Simulation summary

Crystal & Space group & Case & Method & Remark & Result \\
\hline
(011̄2) surface of α-AlF₃ at its hexacoordinate site & - & ligand transfer F* + HBr → Br* + HF, which hands Br to a top Al atom (originally bonded to 6 F), surface area of 1.92 nm² per cell & r²SCAN+rVV10 & this method missed its lab check on barriers; a higher saddle may lie on the way; a lower path may exist & activation energy from the adsorbed state 1.25 eV; apparent activation barrier relative to the separated reactants 0.24 eV; reverse activation barrier relative to the adsorbed products 1.45 eV; overall energy barrier, desorption included (largest energy rise from any state to any later state) 1.59 eV \\
amorphous mixed oxide of indium, gallium and zinc in the atomic proportions 1:4:1 & - & Ga atom (bonded to 4 O; 3.34 Å from the defect) at an O vacancy with one H 2.6 Å away (charge -1; as H on metal; the missing O was bonded to 1 In and 2 Ga; the metals nearest to the vacant site are Ga at 1.4 Å, In at 1.9 Å, Ga at 2.1 Å, Zn at 3.1 Å and Ga at 3.4 Å) & DFT (r2SCAN) & not checked against measurements; a learned potential made the glass; metals trap two of the electrons, and in HSE06 such forms are almost never as stable as charge +1; without the cell's charged background, about 0.2 eV higher per unit of positive charge; with the core hole its sign may differ & ΔEB(Ga 1s, initial state) with respect to the pristine-film Ga average -0.16 eV; initial-state ΔBE(Ga 1s) vs. the same atom without the defect -0.08 eV \\
hexagonal tantalum diboride & P6/mmm & Nb interstitial defect & RPBE on r²SCAN geometries & not checked against measurements; it pushes an atom of Ta off its site & Nb defect formation energy (reference: elemental bulk Nb) 10.49 eV \\
gaseous SbH2I & - & name: dihydridoiodoantimony & binary-encounter-Bethe (BEB) theory on Hartree-Fock orbitals with an ωB97M-V threshold & this method missed its lab check & peak electron-impact TICS 11.0 Å² \\
Pt_i in a-SiN:H ([H] = 20 at.%) & - & charge state +1, EF at midgap, averaged over the lowest-energy site of each cell & HSE06 on r²SCAN geometries & not checked against measurements; the glass is a bond-switching model; the glass settled further in some cells; an electronic state is unsure & incorporation energy relative to an isolated Pt atom -2.87 eV \\
interstitial molecular O₂ in amorphous gallium zinc oxide (Ga:Zn = 2:1) & - & at a void-edge site hosting molecular O₂ (S = 1) at q = 0, neither O coordinated to a metal & DFT (r2SCAN) & a learned potential made the glass; not checked against measurements, and a related check on crystals missed; one site in one model & effective correlation energy U -0.43 eV \\
β-trisilicon tetranitride & P6₃/m & Ti-P pair (Ti_Si–P_Si), charge -2, spin 1/2, about C1 symmetry, nucleus: Si with 4 N at 1.68 to 1.75 Å, 3.1 Å from the atom with the most spin, the higher in isotropic coupling's size of 2 such & r²SCAN on HSE06 geometries & the isotropic part lacks core polarization & Fermi-contact hyperfine coupling a for silicon-29 -36.9 MHz; axial spin-dipolar term b of the ²⁹Si A-tensor (A∥ = a_iso + 2b) -1.68 MHz \\
Si diffusion along the coincidence interface of Mo(110) with β-Si3N4(0001) & - & matched at 15:2 surface cells, rotated by 19.5°, Si3N4 strained by 3.6% and 1.5% & RPBE & the same calculation in r2SCAN missed its lab check; an idealized interface & migration barrier of the Si_Mo–V_Mo complex in the [1̄11] direction 2.79 eV; migration barrier of the Si_Mo–V_Mo complex in the [11̄2] direction 2.79 eV; migration activation energy Em of interstitial(cy) Si parallel to [1̄11] 3.21 eV; migration activation energy Em of interstitial(cy) Si parallel to [11̄2] 3.28 eV \\
HfSiO4 & I41/amd & La on Hf's site next to Si on Hf's site, charge -1 & DFT (r2SCAN) & such values missed their lab check & initial-state ΔEB(O 1s) w.r.t. perfect crystal (one atom at r = 3.7 Å from defect center, higher-valued of 2 site types at this r) -0.50 eV; O 1s binding energy shift relative to defect-free bulk in the initial-state approximation (single atom 4.1 Å from the defect centre) -0.73 eV \\
Si(100)-(2×1), with one Cl on each dimer atom & - & surface Si atom (bonded to Cl and 2 Si, and to C of the adsorbate; 1.9 Å below the adsorbate-free surface's top heavy atom; one of 2 alike) beside reacted CH2 (inserted into a surface Si-Si bond), coverage 0.85 per nm² & r²SCAN ΔSCF on r²SCAN+rVV10 geometries & other products may be lower & Si 2p3/2 core ionization energy (relative to the vacuum level of the surface with no adsorbate, calibrated using one experimental peak) 105.91 eV; Si 2p3/2 BE shift from the substrate signal 0.98 eV; Si 2p3/2 BE shift from the substrate line (initial-state part only) 0.51 eV; final-state contribution to the Si 2p3/2 core-level shift relative to the substrate peak 0.47 eV \\
MgAl2O4 & Fd-3m & cleavage on the (111) plane, spinel structure, cut between atomic planes 0.58 Å apart, with Mg outermost on one side and Al on the other & DFT (r2SCAN) & - & unrelaxed E_sep (opening δ = 0.15 Å) 0.219 J/m²; unrelaxed E_sep (opening δ = 0.3 Å) 0.738 J/m²; unrelaxed E_sep (opening δ = 0.45 Å) 1.408 J/m²; unrelaxed E_sep (opening δ = 0.6 Å) 2.137 J/m²; unrelaxed E_sep (opening δ = 0.8 Å) 3.111 J/m²; unrelaxed E_sep (opening δ = 1.05 Å) 4.232 J/m² \\
near-interface V_Ga for Si₃N₄ on polar-face Al₀.₂₅Ga₀.₇₅N & - & in Al₀.₂₅Ga₀.₇₅N, 3.9 Å from interface 2 (Al₀.₂₅Ga₀.₇₅N (0001̄), N face, against Si₃N₄), 4 N neighbours & DFT (r2SCAN) & one site in one model; a nearby site is lower; a lower state of another sort isn't counted; the same calculation in HSE06 missed its lab check & ε(0/-1) − E_VBM, Al₀.₂₅Ga₀.₇₅N 1.23 eV \\
amorphous mixed oxide of indium, gallium and zinc in the atomic proportions 3:1:2 & - & In atom (neighbours O at 2.08, 2.13, 2.21, 2.30 and 2.30 Å; H at 2.09 Å; nearest metal Zn at 3.16 Å; 2.07 Å from the defect) at an O vacancy holding two H (charge 0; as two H on metals; the missing O was bonded to 4 In; nearest metals In at 2.1 Å, In at 2.2 Å, In at 2.5 Å, In at 2.5 Å and Ga at 3.6 Å) & HSE06 on r²SCAN geometries & such values missed their lab check, which had only other elements; a learned potential made the glass & C_Q(¹¹⁵In) 236 MHz; η (EFG) 0.69 \\
additional vanadium atom in the amorphous Ir₄₅Ta₅₅ matrix & - & relaxed from the largest voids, site-averaged & DFT (r2SCAN) & this method missed its lab check; a learned potential made the glass; single hops understate the barrier to diffusion & Em of the easiest single hop 1.31 eV \\
amorphous mixed oxide of indium, gallium and zinc in the atomic proportions 3:1:1 & - & O atom (bonded to 1 In, 1 Ga and 1 Zn; to 2 In, 1 Ga and 1 Zn without the defect; 3.07 Å from the defect) at an O vacancy with one H 2.7 Å away (charge -1; as H on metal; the missing O was bonded to 2 In and 1 Ga; the metals nearest to the vacant site are In at 1.5 Å, Ga at 1.7 Å, In at 2.9 Å, Zn at 3.2 Å and In at 3.3 Å) & DFT (r2SCAN) & not checked against measurements; a learned potential made the glass; metals trap two of the electrons, and in HSE06 such forms are almost never as stable as charge +1; includes a lasting rearrangement of the glass; without the cell's charged background, about 0.2 eV higher per unit of positive charge; with the core hole its sign may differ & ΔEB(O 1s, initial state) with respect to the pristine-film O average -0.19 eV; initial-state ΔBE(O 1s) vs. the same atom without the defect -0.70 eV \\
cubic diindium trioxide & - & vanadium interstitial migration, path: the lowest for long-range travel, charge +3 & DFT (PBEsol) & the supercell may bias an open shell's anisotropy; a doubtful electronic state; not checked against measurements & lowest eigenvalue of the saddle-point elastic dipole tensor relative to the orientation-averaged ground state (positive for lattice expansion) -7.8 eV; intermediate principal value of the saddle-point elastic dipole tensor relative to the orientation-averaged ground state (positive = expansive) 6.7 eV; maximum eigenvalue of the elastic dipole difference P_saddle − ⟨Pgs⟩, with ⟨ ⟩ the average over orientations (positive = expansive) 9.8 eV \\
bilayer of SnSSe (Se-Sn-S from the bottom) on SnSSe (S-Sn-Se from the bottom) in AbC AbC stacking & - & stacking listed bottom to top, anions in uppercase & rev-vdW-DF2 & not checked against measurements & rigid-layer shear mode frequency 18.7 cm^-1; out-of-plane rigid-layer mode frequency 28.7 cm^-1 \\
alpha-quartz SiO2 & P3221 & C on O's site next to Zr on Si's site, charge +1, spin 1/2, about C1 symmetry, nucleus: O with 1 Si at 1.61 Å and 1 Zr at 1.93 Å, 2.8 Å from the atom with the most spin & PBEsol on HSE06 geometries & a lower, rearranged state exists & isotropic part of the ¹⁷O hyperfine tensor -6.18 MHz; ¹⁷O anisotropic hfi parameter (A∥ − a)/2 -5.88 MHz; nuclear quadrupole coupling constant of ¹⁷O -2.67 MHz; Voronoi atomic spin population ρ 0.043 electrons \\
α-aluminum(III) oxide & - & Cu-N pair (Cuᵢ–N_O), charge -1, spin 1/2, about C1 symmetry, nucleus: O with 4 Al at 1.81 to 2.08 Å and 1 Cu at 2.29 Å, 2.08 Å from the atom with the most spin & DD-PBE0 on HSE06 geometries & this charge is never the stable one & isotropic part of the ¹⁷O hyperfine tensor -151 MHz; ¹⁷O anisotropic hfi parameter (A∥ − a)/2 -13.9 MHz; nuclear quadrupole coupling constant of ¹⁷O 2.57 MHz; Voronoi atomic spin population ρ 0.096 electrons \\
H diffusion into the Si-terminated ZrSi₂(021) surface & - & axes c < a < b, the most weakly bound atom of an adsorbed layer of 9.8 H atoms/nm² (6 per cell), with the others left on the surface, from its most stable site on the surface to that up to 2.58 Å deep, no tunneling & rev-vdW-DF2 + harmonic transition-state theory & not checked against measurements & log₁₀ k (T = 200 °C, k in s⁻¹) 1.4; log₁₀ k (T = 300 °C, k in s⁻¹) 3.4; log₁₀ k (T = 400 °C, k in s⁻¹) 4.8 \\
Si₀.₅Ge₀.₅(100)-(2×1) with one Cl per dimer atom & - & etch step (*Si)SiCl3 + Cl(g) → *Si• + SiCl4(g) (Cl• breaking the last Si-Si back bond; once the site has reacted with 2 Cl2), site with one Si initially bonded to three Cl (2.05, 2.06, 2.06 Å) and one Si (2.46 Å), cell area 1.22 nm² & transition-state theory on HSE06-D3(BJ)//r²SCAN+rVV10 with a ωB97M-V cluster correction & r2SCAN+rVV10 missed its lab check on barriers; includes the strain of a crowded layer; one random arrangement of the alloy; semilocal DFT tends to lower or remove radicals' barriers & log10 of the surface reaction rate constant in s⁻¹ at 25 °C, from the adsorbed state 1.2; log10 of the surface reaction rate constant in s⁻¹ at 250 °C, from the adsorbed state 6.0; log10 of the surface reaction rate constant in s⁻¹ at 600 °C, from the adsorbed state 8.5 \\
a Si dangling bond (backed by two Si and one O) near the interface of SiO2 on Si(001) under 1.5% biaxial compression & - & 0.7 Å into the Si from interface 2, total charge 0, reaction: Si• + H2 → Si-H + H & RPBE + transition-state theory with a kT/h prefactor & one path at one site in one model; the released atom ends up bonded, not free; the same calculation in HSE06 missed its lab check & log10 of the zero-point-energy-corrected forward reaction frequency in Hz (s⁻¹) at 125 °C 10.5; log10 of the zero-point-energy-corrected forward reaction frequency in Hz (s⁻¹) at 400 °C 11.7; log10 of the ZPE-corrected reverse rate constant in s⁻¹ at 125 °C 10.3; log10 of the ZPE-corrected reverse rate constant in s⁻¹ at 400 °C 11.6 \\
hydroxylated rutile SnO₂(110) with surface densities of 4.7 terminal and 4.7 bridging OH per nm² & - & surface O atom (bonded to 3 Sn, and to Zn of the adsorbate; 2.1 Å below the adsorbate-free surface's top heavy atom) beside the adsorbed product of the step O-H* + O-ZnEt* → (O)2Zn* + C2H6 (earlier: ZnEt2 binds at O-H and loses Et as C2H6), adsorbed at a surface density of 0.78 × 10¹⁴ per cm² & r²SCAN ΔSCF on r²SCAN+rVV10 geometries & its lab check passed, but had no case like this; the product may have lower forms & O 1s core ionization energy (relative to the vacuum level of the surface with no adsorbate, calibrated using one experimental peak) 536.13 eV; O 1s BE shift from the substrate signal 0.13 eV; O 1s BE shift from the substrate line (initial-state part only) 0.04 eV; final-state contribution to the O 1s core-level shift relative to the substrate peak 0.09 eV \\
O vacancy near the interface of amorphous HfO₂ on monolayer WSe₂ & - & 1.5 Å into the amorphous HfO2 from interface 2, total charge +1, reaction: H in the O vacancy → the vacancy + H on a nearby anion & HSE06+D3(BJ) + transition-state theory with a kT/h prefactor & one path at one site in one model; may include a change elsewhere in the stack; not checked against measurements & log10 of the zero-point-energy-corrected forward reaction frequency in Hz (s⁻¹) at 125 °C -15.1; log10 of the zero-point-energy-corrected forward reaction frequency in Hz (s⁻¹) at 400 °C -3.4; log10 of the ZPE-corrected reverse rate constant in s⁻¹ at 125 °C 7.3; log10 of the ZPE-corrected reverse rate constant in s⁻¹ at 400 °C 9.8 \\
ordered Hf₀.₅Zr₀.₅O₂ & Cmmm & Pd at the Zr position & hybrid DFT (HSE06) & less sure for a partly filled d or f shell; the host's gap may be too narrow & (2−/3−) level relative to the valence band maximum 4.18 eV; (2−/3−) level's depth below the conduction band minimum 1.18 eV; (3−/4−) level relative to the valence band maximum 4.60 eV; (3−/4−) level's depth below the conduction band minimum 0.75 eV \\
elementary step Rh(acac)3* → Rh(acac)2* + acac* on Rh(111) with 3.2 C₂H₅ nm⁻² preadsorbed & - & 1.57 nm² cell, acac: acetylacetonate & RPBE//rev-vdW-DF2 & DFT didn't follow the whole path; the reactant is unbound in this method, so this means little & activation energy from the adsorbed reactant 1.55 eV \\
tetragonal tantalum monoarsenide & I4₁md & unsupported (001) film with a thickness of 1.17 nm, made, asymmetric slab of 8 atomic layers, ordered F adlayer (8.4 atoms/nm²) on the Ta-terminated top surface & DFT (r2SCAN) & this method missed its lab check on elements' work functions & average work function of the top and bottom surfaces 5.74 eV \\
amorphous In-Zn mixed oxide with a molar In-to-Zn ratio of 1:2 & - & Zn atom (with a share of the trapped electrons; neighbours O at 1.99, 2.03 and 2.13 Å; nearest metal Zn at 2.67 Å; 1.44 Å from the defect) at an O vacancy (charge 0; the missing O was bonded to 4 Zn; nearest metals Zn at 1.4 Å, Zn at 1.6 Å, Zn at 1.7 Å, Zn at 2.3 Å and Zn at 3.1 Å) & LAK on r²SCAN geometries & such values missed their lab check; a learned potential made the glass; the sign means little, as η is near 1 & nuclear quadrupole coupling constant C_Q of ⁶⁷Zn 10.9 MHz; η (EFG) 0.91 \\
the reaction Ni(PF3)4(g) + 1/2 [AlCl3]2(g) + 3/2 H2(g) → NiAl(s) + 4 PF3(g) + 3 HCl(g) & - & - & optB88-vdW//rev-vdW-DF2 & this method missed its lab check, putting depositions too far uphill & reaction free energy ΔG(T = 300 °C, pi = 1 bar for each gas) 0.59 eV; reaction free energy ΔG(T = 400 °C, pi = 1 bar for each gas) -0.03 eV \\
initially clean ZrN(100) after adsorption of 4.8 O atoms per nm² & - & reaction 1/2 O2(g) → O(surface), surface area of 0.84 nm² per cell & rev-vdW-DF2//r²SCAN+rVV10 & not checked against measurements; a rebuilt layer, which a real surface needn't reach & average reaction energy from zero to this coverage -3.91 eV; average ΔE of reaction over the coverage range from 2.4 per nm² to the present coverage -4.47 eV \\
unterminated amorphous InGaZnO₄ & - & recoil ejection of Ga from the surface, single recoil event of 14.85 eV, Ga knocked outward at 0° to the surface normal, starting 1.28 Å below the highest atom, 4 Ga-O bonds to the substrate, 1.16 nm² supercell at 0 K & r²SCAN molecular dynamics & a learned potential made the glass & peak restoring force on Ga 4.81 eV/Å; Ga height change z − z0 at the peak restoring force 1.15 Å; ejection angle from the surface normal as the Ga clears the surface 14 degrees; in-plane Ek of the Ga recoil as it escapes the surface 0.11 eV; slab kinetic energy at the moment of Ga escape 1.44 eV; maximum atomic displacement in the slab as the Ga atom clears the surface 1.10 Å \\
one adsorbed Zr atom on the bare (100) surface of TiC & - & - & transition-state theory on r²SCAN+rVV10 & this method missed its lab check on barriers & surface-diffusion hop rate per path, lowest-barrier direction, 25 °C 14000 s⁻¹; surface-diffusion hop rate per path, lowest-barrier direction, 100 °C 810000 s⁻¹; surface-diffusion hop rate per path, lowest-barrier direction, 250 °C 8.3e+07 s⁻¹; surface-diffusion hop rate per path, lowest-barrier direction, 400 °C 1.1e+09 s⁻¹ \\